formula	space group	system	method	remark	result
Ca₂Ti₂As₂OCl₂	#139	+1.5% biaxial strain in the (001) plane, other dimensions held	DFT-PBEsol	-	density of states within about 0.2 eV of the Fermi energy 0.512 states/eV per atom; maximum local spin moment 0.001 μ_B; energy difference ΔE with respect to the unstrained lattice 5.740 meV/atom; avg. in-plane stress (+ = tension) 3.296 GPa
Nb₂WCo₄Cu	#47	-	TM	-	density of states within about 0.2 eV of the Fermi energy 0.847 states/eV per atom
Y₃Se₂	#166	on the lattice of In3Se2	LAK	-	density of states within about 0.2 eV of the Fermi energy 0.762 states/eV per atom
Y2NiPdGa	Imm2	on the lattice of Y2NiPdSi	DFT-PBEsol	doubtful: the average over energy may be far from the value at the Fermi level itself, and can even change the other way	density of states within about 0.2 eV of the Fermi energy 0.794 states/eV per atom
epsilon-Ti₂N	#136	-	DFT (LDA)	-	density of states within about 0.2 eV of the Fermi energy 0.493 states/eV per atom
CaCu₄In	#216	-	AM05	-	density of states within about 0.2 eV of the Fermi energy 0.473 states/eV per atom
SbBSe	R-3m	+3% biaxial strain in the (0001) plane	r²SCAN-L	-	density of states within about 0.2 eV of the Fermi energy 0.145 states/eV per atom
AuCu₂Sn₄	#12	-	optPBE-vdW	-	density of states within about 0.2 eV of the Fermi energy 0.375 states/eV per atom
Ag3PSe4	P-43m	-	rSCAN	-	density of states within about 0.2 eV of the Fermi energy 0.119 states/eV per atom
ScNiZnAl	F-43m	-	HSE12	-	density of states within about 0.2 eV of the Fermi energy 0.304 states/eV per atom; average Fermi velocity 6.341 10⁵ m/s; polycrystalline shear modulus in the Voigt-Reuss-Hill approximation 50.85 GPa; Young's modulus (Voigt–Reuss–Hill average) 132.9 GPa; elastic modulus C11 157.3 GPa; elastic modulus C12 92.99 GPa
Ag₂CuSnS₄	#121	-	DFT-r2SCAN	-	density of states within about 0.2 eV of the Fermi energy 0.614 states/eV per atom
AlB2	P6/mmm	-	MS1	-	density of states within about 0.2 eV of the Fermi energy 0.127 states/eV per atom